Crystal & System & Functional & Remark & Result \\
\hline
bare Ru(0001) & In atom (in ClIn; bonded to Cl, and to 3 Ru of the surface) of reacted InCl3 (split into ClIn (on Ru) and 2 × Cl (on Ru)), coverage 0.99 per nm² & r2SCAN+rVV10 & other products may be lower & internuclear distance of the indium-chlorine bond 2.32 Å; min. In-Ru bond length (to surface) 2.71 Å; In-Ru bond length to surface (max) 2.79 Å; height along the surface normal, measured from the adsorbate-free slab's topmost heavy atom 2.2 Å \\
gaseous indium trichloride (InCl3) & In atom (bonded to 3 Cl), free gas-phase molecule & r2SCAN+rVV10 & - & internuclear distance of the indium-chlorine bond 2.30 Å \\